| Crystal | Symmetry | lab value | Method | Remark | E$_{form}$ [eV atom⁻¹] |
|---|---|---|---|---|---|
| RbSr$_2$TaO$_5$ | Immm | - | SevenNet-0 (machine-learned potential) | - | -2.78 |
| LaFe$_2$C$_2$ | Fddd | - | OFR2 | doubtful: it includes the strain energy of another functional's geometry | -0.30 |
| PbSn3SeS3 | Cm | - | DFT-LDA | doubtful: it includes the strain energy of another functional's geometry | -0.62 |
| α-Na$_3$SbS$_4$ | - | - | MACE-MPA-0 (machine-learned potential) | - | -0.78 |
| Rh$_2$ZnPdBi$_8$ | I4/mmm | - | DFT-LDA | doubtful: it includes the strain energy of another functional's geometry | -0.13 |
| RhAuCuZn | F-43m | - | DFT-LDA | doubtful: it includes the strain energy of another functional's geometry | -0.17 |
| trigonal Fr2ThI6 | P-3m1 | - | HSE06 hybrid DFT | - | -1.66 |
| Ni3Cu2Al3 | P-1 | - | DFT-LDA | doubtful: it includes the strain energy of another functional's geometry | -0.43 |
| Ag$_2$C$_2$N$_2$TeS | Pmn2$_1$ | - | PET-MAD-S 1.6 (machine-learned potential) | - | 0.27 |
| BaH$_4$O$_2$Br$_2$ | C2/c | formation enthalpy = -1365 kJ/mol (monoclinic, 298 K) | r2SCAN meta-GGA | - | -1.61 |
| In5AlAs2P2Sb2 | Pm | - | r2SCAN meta-GGA | - | -0.32 |
| CaY$_2$Au$_2$AgIn$_3$ | Imm2 | - | HSE06 hybrid DFT | - | -0.71 |